First-principles data

DFT-r2SCAN gives Hg substituting for Au in Pd3Au2In2 (R-3m) (1 in 8) a lattice constant a of 4.570 Å, a lattice constant c of 20.58 Å, a mean distance from the doped site to its 11 nearest neighbours of 3.009 Å and a change in volume per atom of 1.460 %.

DFT-r2SCAN predicts that Co4Ni3 (Immm) has a lattice constant a of 2.423 Å, a lattice constant b of 3.597 Å, a lattice constant c of 17.10 Å, a density of 9.180 g/cm³, a mean distance to the nearest neighbour of 2.423 Å and a shortest distance between two atoms of 2.423 Å.

DFT-r2SCAN predicts that Al substituting for Ga in Rh7Ga (Fm-3m) (1 in 4) has a lattice constant a of 7.595 Å, a mean distance from the doped site to its 12 nearest neighbours of 2.679 Å and a change in volume per atom of -0.098 %.

DFT-HSE06 predicts that a Mg-for-Zn substitution (site 1 of 6) in AgZn3InS5 (P1) (1 in 12) has a lattice constant a of 6.468 Å, a lattice constant b of 6.854 Å, a lattice constant c of 10.46 Å, a mean distance from the doped site to its 4 nearest neighbours of 2.438 Å and a change in volume per atom of 0.673 %.

DFT-HSE06 predicts that a Na-for-W substitution in monoclinic ZnWO4 (1 in 4) has a lattice constant a of 4.808 Å, a lattice constant b of 5.898 Å, a lattice constant c of 5.069 Å, a mean distance from the doped site to its 6 nearest neighbours of 2.324 Å and a change in volume per atom of 8.471 %.

DFT-r2SCAN gives SnGe (C2/m) a lattice constant a of 14.30 Å, a lattice constant b of 4.334 Å, a lattice constant c of 7.518 Å, a density of 5.532 g/cm³, a mean distance to the nearest neighbour of 2.562 Å and a β of the conventional cell of 99.69 °.

DFT-r2SCAN gives a Mn-for-Ti substitution in MgTiFe4 (F-43m) (1 in 4) (remark: doubtful) a lattice constant a of 6.904 Å, a mean distance from the doped site to its 16 nearest neighbours of 2.885 Å and a change in volume per atom of 0.689 %.

DFT-PBEsol gives Nb substituting for Ir in CrIr3 (Pm-3m) (16.7% Nb) a lattice constant a of 3.808 Å, a mean distance from the doped site to its 12 nearest neighbours of 2.693 Å and a change in volume per atom of 2.552 %.

DFT-PBEsol gives BaSrSb2H2 (P1) a lattice constant a of 5.236 Å, a lattice constant b of 5.236 Å, a lattice constant c of 6.480 Å, a density of 4.984 g/cm³, a mean distance to the nearest neighbour of 2.133 Å and a mean distance from Ba to its 2 nearest neighbours of 2.793 Å.

DFT-r2SCAN predicts that Sn4Ge9Si3 (P1) has a lattice constant a of 4.119 Å, a lattice constant b of 7.167 Å and a lattice constant c of 14.16 Å.

DFT-r2SCAN predicts that a Fe-for-Ni substitution in TiRh2Ni (P4/mmm) (1 in 8) (remark: doubtful) has a lattice constant a of 3.856 Å, a lattice constant c of 3.561 Å, a mean distance from the doped site to its 12 nearest neighbours of 2.682 Å and a change in volume per atom of 0.811 %.

DFT-r2SCAN predicts that a Cd-for-Al substitution (site 2 of 2) in Sc12InAl3 (P4/mmm) (1 in 6) has a lattice constant a of 4.463 Å, a lattice constant c of 17.84 Å, a mean distance from the doped site to its 12 nearest neighbours of 3.171 Å and a change in volume per atom of 0.665 %.

DFT-PBEsol predicts that Nb2V3Fe (P63/mmc) has a lattice constant a of 4.952 Å and a lattice constant c of 7.998 Å.

DFT-r2SCAN gives a Nb-for-vanadium substitution in VAl4O7 (Cmcm) (1 in 4) a lattice constant a of 12.81 Å, a lattice constant b of 7.131 Å, a lattice constant c of 6.028 Å, a mean distance from the doped site to its 5 nearest neighbours of 2.242 Å and a change in volume per atom of 0.637 %.

DFT-PBEsol predicts that a Lu-for-Hf substitution in HfTiF6 (Fm-3m) (1 in 4) has a lattice constant a of 8.150 Å and a mean distance from the doped site to its 6 nearest neighbours of 2.114 Å.

DFT-PBEsol predicts that SrAg3Ga4 (P4/mmm) (remark: doubtful: the k-mesh, or the interpolation on it, may be too coarse) has a lattice constant a of 4.355 Å and a lattice constant c of 8.645 Å.

r2SCAN+D3(BJ) gives 2H-WSe2 a lattice constant a of 3.297 Å and a lattice constant c of 13.08 Å. Measurements on it find a = 3.282, c = 12.937 Å (2H).

DFT-r2SCAN predicts that an As-for-Te substitution (site 3 of 3) in Pb2SeTe (Pm) (1 in 6) has a lattice constant a of 6.356 Å, a lattice constant b of 6.294 Å and a lattice constant c of 10.02 Å.

DFT-r2SCAN predicts that a Hf-for-In substitution in chalcopyrite CuInTe2 (1 in 8) has a lattice constant a of 6.231 Å, a lattice constant c of 12.52 Å, a mean distance from the doped site to its 4 nearest neighbours of 2.778 Å and a change in volume per atom of 0.215 %.

DFT-r2SCAN predicts that a Ni-for-Fe substitution in FePt3 (P4/mmm) (1 in 8) has a lattice constant a of 3.896 Å, a lattice constant c of 3.850 Å, a mean distance from the doped site to its 12 nearest neighbours of 2.744 Å and a change in volume per atom of -0.298 %.

DFT-r2SCAN gives a Sn-for-vanadium substitution in V3W5 (Im-3m) (1 in 12) a lattice constant a of 6.224 Å, a mean distance from the doped site to its 8 nearest neighbours of 2.773 Å and a change in volume per atom of 1.555 %.

DFT-HSE06 predicts that an I-for-Cl substitution (next to 1 Mn) in Rb2MnCl4 (I4/mmm) (1 in 16) has a lattice constant a of 5.097 Å, a lattice constant c of 16.59 Å, a mean distance from the doped site to its nearest neighbour of 2.924 Å and a change in volume per atom of 2.435 %.

DFT-r2SCAN gives an In-for-Ge substitution (next to 1 Ni, 3 Ru and 5 Ti) in Ti2RuNiGe2 (Pmn21) (1 in 8) a lattice constant a of 3.869 Å, a lattice constant b of 6.308 Å, a lattice constant c of 7.318 Å, a mean distance from the doped site to its 9 nearest neighbours of 2.714 Å and a change in volume per atom of 2.526 %.

DFT-r2SCAN predicts that Ti4CrN5 (I4/mmm) (remark: not the ground state) has a lattice constant a of 2.985 Å, a lattice constant c of 21.05 Å, a density of 5.554 g/cm³, a mean distance to the nearest neighbour of 2.085 Å and a shortest distance between two atoms of 2.066 Å.

DFT-r2SCAN gives a K-for-Li substitution in ilmenite LiNbO3 (1 in 8) a lattice constant a of 5.273 Å, a lattice constant c of 14.65 Å, a mean distance from the doped site to its 6 nearest neighbours of 2.479 Å and a change in volume per atom of 5.573 %.

DFT-r2SCAN predicts that K2SCl6 (C2/m) has a lattice constant a of 11.91 Å, a lattice constant b of 6.876 Å, a lattice constant c of 6.876 Å, a density of 2.333 g/cm³, a mean distance to the nearest neighbour of 2.568 Å and a β of the conventional cell of 125.3 °.

DFT-r2SCAN predicts that Co4Ni3Ag (P2/m) has a lattice constant a of 4.456 Å, a lattice constant b of 2.518 Å and a lattice constant c of 8.367 Å.

DFT-r2SCAN gives Pb substituting for In in Mg6InSn (P4/mmm) (1 in 8) a lattice constant a of 4.455 Å, a lattice constant c of 8.995 Å, a mean distance from the doped site to its 12 nearest neighbours of 3.182 Å and a change in volume per atom of 0.221 %.

DFT-r2SCAN gives P substituting for C (site 1 of 2) in Ti5C4O (R-3m) (1 in 16) a lattice constant a of 3.085 Å, a lattice constant c of 37.75 Å, a mean distance from the doped site to its 6 nearest neighbours of 2.327 Å and a change in volume per atom of 2.607 %.

DFT-r2SCAN gives a Co-for-Fe substitution in MnFeGe (Pmmn) (1 in 8) a lattice constant a of 3.120 Å, a lattice constant b of 3.904 Å, a lattice constant c of 6.582 Å, a mean distance from the doped site to its 10 nearest neighbours of 2.542 Å and a change in volume per atom of -0.086 %.

DFT-r2SCAN gives a Bi-for-Pb substitution (site 1 of 2) in Mg2Pb3S5 (C2/m) (1 in 12) a lattice constant a of 6.758 Å, a lattice constant b of 3.935 Å, a lattice constant c of 17.38 Å, a mean distance from the doped site to its 6 nearest neighbours of 2.864 Å and a change in volume per atom of -0.211 %.

DFT-r2SCAN gives Pb substituting for Ga in GaAl5 (P-3m1) (1 in 4) a lattice constant a of 2.890 Å, a lattice constant c of 13.97 Å, a mean distance from the doped site to its 12 nearest neighbours of 2.963 Å and a change in volume per atom of 4.817 %.